Simulation summary

When CuMnSeTe in Fmm2 is calculated with DFT (PBE) (remark: not the ground state), the highest spin magnetic moment among all atomic sites is 3.663 μ_B.
When Y3Mn6Pb5 in Immm, #71 is calculated with DFT (PBE), the highest spin magnetic moment among all atomic sites is 2.840 μ_B.
When MgMnF4 in Cmmm, #65 is calculated with RPBE, the highest spin magnetic moment among all atomic sites is 4.670 μ_B.
When PbMnTi2O6 in P4/mmm is calculated with r2SCAN meta-GGA, the highest spin magnetic moment among all atomic sites is 4.624 μ_B.